Ta₃Pb₂KO₁₀ (space group P4/mmm, #123) by r²SCAN -> smallest splitting between the lowest and next conduction bands near the conduction band minimum 0.20 eV, closest approach in energy of the top valence band to the next lower band around the VBM 0.11 eV, magnitude of the exchange splitting of the conduction band edge 0.00 eV, magnitude of the exchange splitting of the valence band edge 0.00 eV
Hg₃Te₂I₂ (space group C2, #5), NSP calculation by r2SCAN+rVV10 -> ΔH_f -0.29 eV per atom
Sn₃O₄ (tritin tetroxide) (space group P2₁/c, #14) by r2SCAN+rVV10 -> conduction-band density of states effective mass 1.04 m_e, smallest principal value of the conduction-band effective mass tensor 0.29 m_e, m*_e along the heaviest axis 1.13 m_e, splitting between the lowest and next conduction bands at the conduction band minimum 1.01 eV, hole density-of-states effective mass 3.70 m_e, minimum eigenvalue of the hole effective-mass tensor 1.24 m_e
InTl₂LiF₆ (space group Fm3̄m, #225) by HSE06 -> ΔH_f -2.41 eV per atom